First-principles data

Within PET-MAD-S 1.6 (machine-learned potential), cubic TiNbZn4 (space group F-43m) is found to have a bulk modulus K of 131 GPa.
Within r²SCAN, rhombohedral Na2ScInCl6 (space group R3) (remark: doubtful) is found to have an average electron effective mass of 5.54 m₀.
Within r²SCAN, orthorhombic Cu2ZnGeTe4 (space group Ama2) is found to have a volume per atom of 27 Å³ per atom.
W4IrRh3 (space group Fmm2) was studied in SG4, where its volume per atom equals 15 Å³ per atom.
Within HSE, orthorhombic AgTlMnTe2 (space group F222) (external pressure of 2 GPa) is found to have a maximum local spin moment of 4.406 Bohr magnetons.
Within r²SCAN, monoclinic KBrCl6 (space group C2/m) is found to have a min. Cl–1NN distance of 2.017 Å and a d_max from Cl to its first coordination shell of 2.401 Å.
orthorhombic HfTiSi4 (space group F222) (ε_biax = -2.4% in the (001) plane) was studied in r²SCAN, where its volume per atom equals 14 Å³ per atom.
Within DFT-LDA, rhombohedral CsCdAs3O6 (space group R3) (remark: doubtful) is found to have a hole effective mass (harmonic mean over directions) of 1.067 m₀.